Simulation summary

Compound & Space group & System & Functional & Remark & ⁵¹V anisotropic hyperfine coupling constant b (A∥ = A_iso + 2b) [MHz] \\
\hline
BN & F-43m, cubic & vanadium at the B position, charge 0, spin 1, about Td symmetry, nucleus: V with 4 N at 1.83 Å, part of the defect and with the most spin & r²SCAN on HSE06 geometries & transition-metal guests' couplings missed their lab check; the orbital term is left out, and may be large & 0.00 \\